At the r2SCAN level, rock-salt lithium chloride ((001) in-plane biaxial strain of -2%) shows a calculated smallest direct gap of 7.397 eV. Experiment gives unstrained LiCl (NaCl structure, Fm-3m) a band gap of 9.5 eV (approximate value).

At the GW (G0W0 from PBE) level, GaLaTe₃ in P3m1, trigonal shows a calculated smallest direct gap of 0.576 eV.

At the HSEsol level, Mg2ZrTiO6 in Pmm2 shows a calculated smallest direct gap of 4.548 eV.

According to GW (G0W0 from PBEsol), HfTiSrBaO₆ in I4̄, tetragonal ((110) in-plane biaxial strain of +2%) has a calculated smallest direct gap of 4.202 eV.

At the HSE06@PBE level, corundum-type In2O3 in R-3c (-1% biaxial strain in the (0001) plane) shows a calculated smallest direct gap of 2.753 eV. Measurements on unstrained In2O3 (bixbyite, Ia-3) find a band gap of 2.9 eV (direct).

At the PBE level, PZT 50/50 (Pb₂ZrTiO₆) in P4/mmm, tetragonal shows a calculated smallest direct gap of 2.302 eV.

At the HSE06@PBE level, beta-germanium nitride ((0001) in-plane biaxial strain of -2.4%) shows a calculated smallest direct gap of 4.028 eV.

According to r2SCAN, Rb₂KCs₃Cl₃Br₃ in Cmm2, orthorhombic has a calculated smallest direct gap of 4.910 eV.

According to HSE06, an atomically thin sheet of HfSeTe has a calculated smallest direct gap of 1.329 eV.

According to PBE+SOC, CsAgH2 in R-3m has a calculated smallest direct gap of 0.525 eV.

According to GW (G0W0 from PBE), Rb₂O₆IBr in Cm, monoclinic has a calculated smallest direct gap of 4.753 eV.

According to PBEsol, Ru₄Ge₃Si in R3, rhombohedral ((0001) in-plane biaxial strain of -1.5%) (remark: doubtful: the gap is so narrow that the bands may be crossed or inverted) has a calculated smallest direct gap of 0.241 eV.

According to HSE06, scandium aluminate (ScAlO₃) in R3c, rhombohedral has a calculated smallest direct gap of 6.776 eV.

According to GW (G0W0 from PBE), InScLi₂O₄ in I4̄m2, tetragonal has a calculated smallest direct gap of 4.954 eV.

According to r2SCAN, Zn₂CdMgSi₂O₈ in C2, monoclinic ((010) in-plane biaxial strain of -1.5%) has a calculated smallest direct gap of 3.356 eV.

According to HSEsol, lanthanum yttrium oxide (LaYO₃) in P3m1, trigonal has a calculated smallest direct gap of 5.274 eV.